Calculated properties

compound & system & method & remark & result \\
\hline
clean Ag(111) single-crystal surface & ordered monolayer of the carboxylic acid C13H10O2 (R-COOH → RCOO* + ½ H2, R = biphenyl-4-yl), 3.97 molecules/nm², 2 per cell & optB88-vdW on rev-vdW-DF2 geometries & this kind of calculation missed its lab check; such changes were mostly too negative; noisy by about 0.05 eV & ΔWF upon coating -0.72 eV \\
the reaction Cu(P(CH3)3)(acac)(g) + Al(CH3)3(g) → Cu(s) + Al(acac)(CH3)2(g) + P(CH3)3(g) + CH3(g) & acac: acetylacetonate & RPBE//rev-vdW-DF2 & this method missed its lab check, putting depositions too far uphill & reaction energy (electronic) -0.33 eV; free energy change of the reaction at 200 °C, 1 bar of each gas -0.93 eV; free energy change of the reaction at 300 °C, 1 bar of each gas -1.03 eV; free energy change of the reaction at 400 °C, 1 bar of each gas -1.13 eV \\
V_O near the a-HfO₂/a-In₂O₃ interface & 5.0 Å into a-In₂O₃ from interface 1, 4 In neighbors, EF = E_VBM(a-In₂O₃), O₂ molecule reference & HSE06 & one site in one model; the defect moves or rebonds away from this site; not converged with the cell's size; a lower structure may be missing; not checked against measurements & defect formation energy E_f for q = +2 -3.39 eV \\
gaseous MoCl5(OMe2) & name: pentachloro(dimethyl ether)molybdenum & G0W0@ωB97X-D3(BJ)//ωB97X-D3(BJ) & not checked against measurements & negative of the energy of occupied level 25 relative to vacuum, counted from the highest, degenerate levels grouped 33.4 eV \\